Computed values

| formula | space group | case | theory | remark | result |
|---|---|---|---|---|---|
| 16.4 N atoms nm⁻² on initially bare CoSi$_2$(111) ending in a Si-Co-Si trilayer | - | A = 1.10 nm² per surface cell | r2SCAN+rVV10 | a rebuilt layer, which a real surface needn't reach; r2SCAN+rVV10's magnetism here may be an artefact | number of broken back bonds in the cell 53 |
| splitting of the Ge–N bond of GeF$_3$-NH$_2$ (a molecular model of the oxidised surface of germanium nitride) on reaction with HCl in water | - | with 3 extra water molecules treated explicitly, 1 mol L⁻¹ preassembled etchant, via an associative pathway | r2SCAN-D4/SMD//B3LYP-D4 | this method missed its lab check; in ωB97M-V/SMD it lies below a neighboring minimum, so is no barrier from that side | Gibbs energy of the second transition state relative to the separated reactants (H transfer, 25 °C) -34.0 kJ/mol |
| magnesium diffusion along the (001) Σ5 twist boundary in fcc Al | - | - | RPBE | the same calculation in r2SCAN missed its lab check | activation energy including any defect formation (along [310]) 0.85 eV; activation energy including any defect formation (along [-130]) 0.88 eV; activation energy in the easiest direction minus the bulk's -0.33 eV; activation energy in the easiest direction minus the bulk's, plus the segregation energy -0.55 eV |
| H-covered 4H-SiC(0001) face (H:Si = 1:1 in the top layer) after 1.0 H per nm² are replaced by Br | - | removal of one surface atom as SiBr(g), A = 0.98 nm² per surface cell | HSE06//r2SCAN+rVV10 | not checked against measurements; an upper bound; on the hexagonally stacked one of this polytype's two terraces | removal energy (at the easiest site found, with any ligands taken from the surface) 9.28 eV |
| AbC BaC-stacked HfSSe on HfSe$_2$, with HfSSe ordered Se-Hf-S from the bottom | - | stacking listed bottom to top, anions in uppercase, layers strained to a common in-plane lattice constant | optB86b-vdW | not checked against measurements; sensitive to the choice of valence shells | energy relative to AbC AcB stacking 2.17 meV per unit cell; interlayer spacing between the facing atomic planes 3.123 Å |
| beta-Ga$_2$O$_3$ | - | S$_{\mathrm{O}}$ center, charge +3, spin 1/2, on the O site with 3 Ga at a mean 1.91 Å, about C1 symmetry, nucleus: O with 1 S at 1.58 Å and 1 Ga at 2.02 Å, 1.58 Å from the atom with the most spin | DD-PBE0 on HSE06 geometries | this charge is never the stable one | isotropic ¹⁷O hyperfine coupling a -19.7 MHz; axial ¹⁷O hyperfine coupling b (A∥ = a + 2b) -31.2 MHz; quadrupole coupling eQVzz/h of ¹⁷O -9.31 MHz; net spin on the atom (in its Voronoi cell) 0.171 electrons |
| monoclinic HfO2 | - | technetium dopant on a hafnium site, charge +2, spin 1/2, about C1 symmetry, nucleus: O with 1 Tc at 1.82 Å and 2 Hf at 2.24 to 2.25 Å, 1.82 Å from the atom with the most spin | r2SCAN on HSE06 geometries | in a test radical the isotropic part was over 25% off the all-electron value | isotropic ¹⁷O hyperfine coupling a -1.70 MHz; axial ¹⁷O hyperfine coupling b (A∥ = a + 2b) -11.4 MHz |
| H-terminated Si(111) with one H per top-layer Si atom | - | etch step (*Si)SiF3 + F(g) → *Si• + SiF4(g) (F• breaking the last Si-Si back bond), A = 1.15 nm² per surface cell | HSE06-D3(BJ)//r2SCAN+rVV10 with a CCSD(T) cluster correction | this method missed its lab check on barriers; its electronic state is in doubt; no saddle was found; semilocal DFT tends to lower or remove radicals' barriers | overall barrier (largest rise from any state to a later one, desorption included) 0.20 eV |
| TiN(111), with a full layer of O in the places of the next N, and H on one O in three | - | reaction O-H* + InMe3 → O-InMe2* + CH4 (first ligand exchange), lateral cell area of 0.93 nm² | r2SCAN+rVV10 | - | length of the new In-O bond in the product 2.31 Å |
| Pd2Si | P-62m | W on Si's site, the lowest of the inequivalent sites, rich limits set by the pure elements or spontaneous vacancies, ignoring other compounds | optB86b-vdW on r2SCAN geometries | not checked against measurements | solution energy (Pd-rich, W from bulk W) 1.47 eV; solution energy (Si-rich, W from bulk W) 3.49 eV |
| SiH$_3$N(CH$_3$)$_2$ adsorbed at 2.4 (CH$_3$)$_3$CN nm⁻² precoverage on the Si-terminated tetragonal MoSi$_2$(112) surface | - | lateral cell area: 1.65 nm² | optB88-vdW//rev-vdW-DF2 | the same calculation in rev-vdW-DF2 missed its lab check on clean surfaces; the clean surface's cell may differ in width; it binds differently on the clean surface | change in adsorption energy from the clean surface (positive if weaker) 0.79 eV |
| α-cristobalite SiO2(101) with 4.9 single silanols per nm² | - | surface O atom (bonded to H and Si, and to Mn of the adsorbate; level with the adsorbate-free surface's top heavy atom) beside the adsorbed product of the step O-Mn(EtCp)* + H2O → O-Mn(OH)* + EtCpH (earlier: Mn(EtCp)2 binds at O-H and loses EtCp as EtCpH), coverage 0.61 per nm² | r2SCAN on r2SCAN+rVV10 geometries | the product may have lower forms | Bader charge of O (ground state) -1.46 e; Bader charge of O (with the core hole, counting its charge) -0.86 e |